LAK on r2SCAN geometries run on amorphous InGaZnO4 (cooled at 3 K/ps), O atom (bonded to 1 In and 3 Zn; 3.72 Å from the defect) at interstitial H (charge +1; as a hydroxyl; nearest metals Zn at 2.3 Å, Ga at 2.4 Å, In at 2.5 Å, In at 2.8 Å and Zn at 3.0 Å) (remark: such values missed their lab check; a learned potential made the glass; includes a lasting rearrangement of the glass) finished: C_Q(¹⁷O) = -2.62 MHz